DFT results

CsInVCl₆ (space group P312), (112̄0) surface plane, 13.0 Å film | TASK (remark: not the ground state) | largest local magnetic moment (spin contribution) 2.741 μ_B
Zr2Nb2WC5 (space group Cm), Lu substituting for Zr (site 2 of 2), 1 in 6 | optB88-vdW | density of electronic states g(E) within roughly 0.4 eV on either side of the Fermi level 0.317 states/eV per atom
La₂Sn₅ (space group P2/m), substitutional Ba impurity at the La site (BaLa) (12-fold site), 1 in 8 | DFT-HSE06 | density of electronic states g(E) within roughly 0.4 eV on either side of the Fermi level 0.411 states/eV per atom
InAl2NAs2 (space group P3m1), (11-20) surface, 9.6 Å film | DFT-HSE06 | calculated E_g (direct) 1.314 eV